Simulation summary

## NiTeO3 [Pnma, #62]
r2SCAN+U results
thermal-conductivity-weighted median phonon mean free path Λ50 at 300 K (Boltzmann transport, r2SCAN with Hubbard U): 28.2 nm
r2SCAN+U BTE 4ph share of heat-carrying phonon scattering at T = 300 K: 4.4 %

## YMn2O5 [Pbam, #55]
r2SCAN+U results
thermal-conductivity-weighted median phonon mean free path Λ50 at 300 K (Boltzmann transport, r2SCAN with Hubbard U): 67.2 nm
r2SCAN+U BTE 4ph share of heat-carrying phonon scattering at T = 300 K: 2.8 %
gain in phonon thermal conductivity at 300 K with a single isotope per element (r2SCAN with a Hubbard U): 0.36 %

## grattarolaite (Fe3O3(PO4))
r2SCAN+U results
thermal-conductivity-weighted median phonon mean free path Λ50 at 300 K (Boltzmann transport, r2SCAN with Hubbard U): 18.3 nm
r2SCAN+U BTE 4ph share of heat-carrying phonon scattering at T = 300 K: 27.9 %

## Sr3CuMnO6 [C2/c, #15]
r2SCAN+U results
thermal-conductivity-weighted median phonon mean free path Λ50 at 300 K (Boltzmann transport, r2SCAN with Hubbard U): 40.7 nm
r2SCAN+U BTE 4ph share of heat-carrying phonon scattering at T = 300 K: 3.3 %

## LiNiMnO4 [Imma]
r2SCAN+U results
thermal-conductivity-weighted median phonon mean free path Λ50 at 300 K (Boltzmann transport, r2SCAN with Hubbard U): 61.9 nm
r2SCAN+U BTE 4ph share of heat-carrying phonon scattering at T = 300 K: 2.6 %

## Sm2MnTiO6 [P21/c, #14]
r2SCAN+U results
thermal-conductivity-weighted median phonon mean free path Λ50 at 300 K (Boltzmann transport, r2SCAN with Hubbard U): 49.3 nm
r2SCAN+U BTE 4ph share of heat-carrying phonon scattering at T = 300 K: 9.5 %

## Sr2FeUO6 [P21/c]
r2SCAN+U results
thermal-conductivity-weighted median phonon mean free path Λ50 at 300 K (Boltzmann transport, r2SCAN with Hubbard U): 24.6 nm
r2SCAN+U BTE 4ph share of heat-carrying phonon scattering at T = 300 K: 8.1 %

## SrZnV(PO4)2 [P-1, #2]
r2SCAN+U results
thermal-conductivity-weighted median phonon mean free path Λ50 at 300 K (Boltzmann transport, r2SCAN with Hubbard U): 40.4 nm
r2SCAN+U BTE 4ph share of heat-carrying phonon scattering at T = 300 K: 7.0 %

## rhombohedral CuFeO2
r2SCAN+U results
thermal-conductivity-weighted median phonon mean free path Λ50 at 300 K (Boltzmann transport, r2SCAN with Hubbard U): 76.2 nm
r2SCAN+U BTE 4ph share of heat-carrying phonon scattering at T = 300 K: 20.5 %

## Ni7(PO4)6 [P-1, #2]
r2SCAN+U results
thermal-conductivity-weighted median phonon mean free path Λ50 at 300 K (Boltzmann transport, r2SCAN with Hubbard U): 15.7 nm
r2SCAN+U BTE 4ph share of heat-carrying phonon scattering at T = 300 K: 10.9 %

## InMoO3 [P-1, #2]
r2SCAN+U results
thermal-conductivity-weighted median phonon mean free path Λ50 at 300 K (Boltzmann transport, r2SCAN with Hubbard U): 29.7 nm
r2SCAN+U BTE 4ph share of heat-carrying phonon scattering at T = 300 K: 12.8 %

## Sr2NiMoO6 [I4/m, #87]
r2SCAN+U results
thermal-conductivity-weighted median phonon mean free path Λ50 at 300 K (Boltzmann transport, r2SCAN with Hubbard U): 2.7 nm
r2SCAN+U BTE 4ph share of heat-carrying phonon scattering at T = 300 K: 18.7 %

## MgFe3Cr8O16 [P-4m2, #115]
r2SCAN+U results
thermal-conductivity-weighted median phonon mean free path Λ50 at 300 K (Boltzmann transport, r2SCAN with Hubbard U): 166.5 nm
r2SCAN+U BTE 4ph share of heat-carrying phonon scattering at T = 300 K: 8.0 %

## Fe4O3F5 [Cmcm, #63]
r2SCAN+U results
thermal-conductivity-weighted median phonon mean free path Λ50 at 300 K (Boltzmann transport, r2SCAN with Hubbard U): 19.0 nm
r2SCAN+U BTE 4ph share of heat-carrying phonon scattering at T = 300 K: 8.5 %

## Mg4VO5 [I4/m]
r2SCAN+U results
thermal-conductivity-weighted median phonon mean free path Λ50 at 300 K (Boltzmann transport, r2SCAN with Hubbard U): 71.1 nm
r2SCAN+U BTE 4ph share of heat-carrying phonon scattering at T = 300 K: 6.3 %

## Li2NiMnTi2O8 [C2/m, #12]
r2SCAN+U results
thermal-conductivity-weighted median phonon mean free path Λ50 at 300 K (Boltzmann transport, r2SCAN with Hubbard U): 24.5 nm
r2SCAN+U BTE 4ph share of heat-carrying phonon scattering at T = 300 K: 13.0 %
fraction of bulk lattice thermal conductivity retained at a grain size of 50 nm (300 K, r2SCAN+U): 62.7 %

## wolframite-type MnMoO4 [P2/c]
r2SCAN+U results
thermal-conductivity-weighted median phonon mean free path Λ50 at 300 K (Boltzmann transport, r2SCAN with Hubbard U): 11.5 nm
r2SCAN+U BTE 4ph share of heat-carrying phonon scattering at T = 300 K: 6.0 %

## PtCrSbO6 [P42nm, #102]
r2SCAN+U results
thermal-conductivity-weighted median phonon mean free path Λ50 at 300 K (Boltzmann transport, r2SCAN with Hubbard U): 129.3 nm
r2SCAN+U BTE 4ph share of heat-carrying phonon scattering at T = 300 K: 7.0 %
gain in phonon thermal conductivity at 300 K with a single isotope per element (r2SCAN with a Hubbard U): 1.2 %

## Co2Mn3O8 [Pmn21, #31]
r2SCAN+U results
thermal-conductivity-weighted median phonon mean free path Λ50 at 300 K (Boltzmann transport, r2SCAN with Hubbard U): 80.3 nm
r2SCAN+U BTE 4ph share of heat-carrying phonon scattering at T = 300 K: 3.8 %
gain in phonon thermal conductivity at 300 K with a single isotope per element (r2SCAN with a Hubbard U): 0.3 %

## MgFeGe2O6 [C2/c, #15]
r2SCAN+U results
thermal-conductivity-weighted median phonon mean free path Λ50 at 300 K (Boltzmann transport, r2SCAN with Hubbard U): 71.9 nm
r2SCAN+U BTE 4ph share of heat-carrying phonon scattering at T = 300 K: 3.8 %

## V4O5F7 [P1, #1]
r2SCAN+U results
thermal-conductivity-weighted median phonon mean free path Λ50 at 300 K (Boltzmann transport, r2SCAN with Hubbard U): 19.5 nm
r2SCAN+U BTE 4ph share of heat-carrying phonon scattering at T = 300 K: 6.7 %

## Na4NiSb2O8 [P21/c, #14]
r2SCAN+U results
thermal-conductivity-weighted median phonon mean free path Λ50 at 300 K (Boltzmann transport, r2SCAN with Hubbard U): 31.6 nm
r2SCAN+U BTE 4ph share of heat-carrying phonon scattering at T = 300 K: 11.0 %

## Bi2NiO6 [P42/mnm, #136]
r2SCAN+U results
thermal-conductivity-weighted median phonon mean free path Λ50 at 300 K (Boltzmann transport, r2SCAN with Hubbard U): 53.0 nm
r2SCAN+U BTE 4ph share of heat-carrying phonon scattering at T = 300 K: 7.5 %

## Fe2GeO5 [P-1]
r2SCAN+U results
thermal-conductivity-weighted median phonon mean free path Λ50 at 300 K (Boltzmann transport, r2SCAN with Hubbard U): 77.3 nm
r2SCAN+U BTE 4ph share of heat-carrying phonon scattering at T = 300 K: 3.8 %

## BaW2O6 [C2/m]
r2SCAN+U results
thermal-conductivity-weighted median phonon mean free path Λ50 at 300 K (Boltzmann transport, r2SCAN with Hubbard U): 12.9 nm
r2SCAN+U BTE 4ph share of heat-carrying phonon scattering at T = 300 K: 7.7 %
fraction of bulk lattice thermal conductivity retained at a grain size of 50 nm (300 K, r2SCAN+U): 72.7 %

## TiV2O4 [Fd-3m, #227]
r2SCAN+U results
thermal-conductivity-weighted median phonon mean free path Λ50 at 300 K (Boltzmann transport, r2SCAN with Hubbard U): 89.9 nm
r2SCAN+U BTE 4ph share of heat-carrying phonon scattering at T = 300 K: 6.9 %

## tetragonal spinel CuCr2O4
r2SCAN+U results
thermal-conductivity-weighted median phonon mean free path Λ50 at 300 K (Boltzmann transport, r2SCAN with Hubbard U): 16.6 nm
r2SCAN+U BTE 4ph share of heat-carrying phonon scattering at T = 300 K: 15.2 %

## ScWO4 [Cmmm, #65]
r2SCAN+U results
thermal-conductivity-weighted median phonon mean free path Λ50 at 300 K (Boltzmann transport, r2SCAN with Hubbard U): 37.3 nm
r2SCAN+U BTE 4ph share of heat-carrying phonon scattering at T = 300 K: 5.0 %

## Ca2Mn3O8 [C2/m, #12]
r2SCAN+U results
thermal-conductivity-weighted median phonon mean free path Λ50 at 300 K (Boltzmann transport, r2SCAN with Hubbard U): 65.3 nm
r2SCAN+U BTE 4ph share of heat-carrying phonon scattering at T = 300 K: 3.0 %

## MnZrO3 [R3c, #161]
r2SCAN+U results
thermal-conductivity-weighted median phonon mean free path Λ50 at 300 K (Boltzmann transport, r2SCAN with Hubbard U): 47.8 nm
r2SCAN+U BTE 4ph share of heat-carrying phonon scattering at T = 300 K: 7.0 %

## La5Mo2O12 [C2, #5]
r2SCAN+U results
thermal-conductivity-weighted median phonon mean free path Λ50 at 300 K (Boltzmann transport, r2SCAN with Hubbard U): 43.9 nm
r2SCAN+U BTE 4ph share of heat-carrying phonon scattering at T = 300 K: 4.5 %

## Li4Co3Ti3Nb2O16 [Cm, #8]
r2SCAN+U results
thermal-conductivity-weighted median phonon mean free path Λ50 at 300 K (Boltzmann transport, r2SCAN with Hubbard U): 28.5 nm
r2SCAN+U BTE 4ph share of heat-carrying phonon scattering at T = 300 K: 13.0 %
fraction of bulk lattice thermal conductivity retained at a grain size of 50 nm (300 K, r2SCAN+U): 68.9 %